Computed values

| compound | space group | case | theory | remark | result | lab value |
|---|---|---|---|---|---|---|
| tetragonal AgIr | P4/mmm | - | PBE | doubtful: it includes the strain energy of another functional's geometry | ΔH_mix from the Fm3̄m end members Ir and Ag 577.0 meV atom⁻¹ | - |
| rhombohedral CaGeSi(112̄0) surface | R3m | 5.9 Å film | PET-OMat-S (machine-learned potential) | - | specific surface energy 0.79 J/m2 | - |
| rhombohedral HfNi₂Sn₂Zr | R3m | neutral Zr-on-Ni antisite defect (ZrNi) (next to 1 Hf, 4 Sn and 3 Zr), 24-atom cell | LDA | - | mean outward relaxation of the nearest neighbours around the defect 0.154 Å; largest host-atom relaxation distance 0.210 Å | - |
| tetragonal CaLi₂ | I4₁/amd | - | PBEsol | - | DOS within ~0.4 eV of E_F 0.765 states/eV per atom | - |
| trigonal PtSe₄Ta | P3̄m1 | neutral Se-on-Pt antisite defect (SePt), 24-atom cell, from the pure elements | optB88-vdW | doubtful: it includes the strain energy of another functional's geometry | energy of formation 1.54 eV | - |
| wurtzite InAs | P63mc | (10-10) surface, 11.2 Å film | PET-OMAD-S+D3(BJ) (machine-learned potential) | - | specific surface energy 0.71 J/m2 | InAs (F-43m): surface energy 0.43 J/m² (single crystal, (110) face, indentation) |
| trigonal AgCu₂Ni(101̄0) surface | P3̄m1 | 6.9 Å film | MACE-MPA-0 (machine-learned potential) | - | specific surface energy 0.98 J/m2 | - |
| zinc-blende GaSb(110) surface | F4̄3m | 13.2 Å film | rSCAN | - | EA 4.16 eV | electron affinity 4.06 eV (single crystal, (110) face, photoelectric threshold minus gap) |